crystal  space group  functional  result
orthorhombic LiCrSnS4 (lithium chromium tin sulfide)  Imma  r2SCAN  average QTAIM atomic volume of Li 3.6 Å3; average QTAIM atomic volume of Cr 9.8 Å3; average QTAIM atomic volume of Sn 14.6 Å3; average QTAIM atomic volume of S 27.6 Å3
orthorhombic Pb4TeSe3  Cmmm  r2SCAN+rVV10  me*[010] 0.15 m_e; electron effective mass along a 0.17 m_e; electron effective mass along [001] 0.18 m_e
orthorhombic Mg2Pd5Te (magnesium palladium telluride)  Pbam  r2SCAN  bulk resistivity times mean free path along the axis where the product is largest 17.6 ×10⁻¹⁶ Ω m²
triclinic K4(O2)F6  P-1  HSE06  calculated smallest direct gap 1.47 eV; calculated band gap including spin-orbit coupling 1.42 eV
monoclinic ScPd4Sb (scandium palladium antimonide)  C2/m  r2SCAN  imaginary part of the interband dielectric function at 3 eV 14; imaginary part of the interband dielectric function at 5 eV 6.9
Ba2RhPd3Sn4  P-4m2  r2SCAN  average QTAIM atomic volume of Ba 26.0 Å3; average QTAIM atomic volume of Rh 23.3 Å3; average QTAIM atomic volume of Pd 23.9 Å3; average QTAIM atomic volume of Sn 23.9 Å3
orthorhombic intermetallic VIr6Al5  Immm  r2SCAN  largest magnetic moment from the spin density integrated over an atomic sphere 1.78 Bohr magnetons
tetragonal intermetallic HfV2Pd9  P4/mmm  r2SCAN  Hf 5d orbital occupancy per atom 2.7; centroid of the occupied Hf 5d PDOS (EF = 0) -3.46 eV; V 3d orbital occupancy per atom 3.6; centroid of the occupied V 3d PDOS (EF = 0) -2.03 eV; Pd 4d orbital occupancy per atom 9.3; centroid of the occupied Pd 4d PDOS (EF = 0) -3.25 eV
triclinic C18H18O4  P-1  r2SCAN+rVV10  mean atoms-in-molecules (AIM) charge on C 0.21 e; mean atoms-in-molecules (AIM) charge on H 0.06 e; mean atoms-in-molecules (AIM) charge on O -1.18 e
orthorhombic Fr2CoMnS4 (francium cobalt manganese sulfide)  Fddd  r2SCAN+rVV10  size of the S NMR quadrupolar coupling CQ 8.73 MHz; highest NQR transition frequency for S 4.66 MHz
hexagonal intermetallic ZrNb2  P63/mmc  r2SCAN  450 nm reflectance 63 %; 550 nm reflectance 63 %; 633 nm reflectance 62 %; 650 nm reflectance 63 %
Mg3Co2Si  Fd-3m  r2SCAN  shortest Co–Si bond length 2.41 Å; shortest Mg–Co bond length 2.75 Å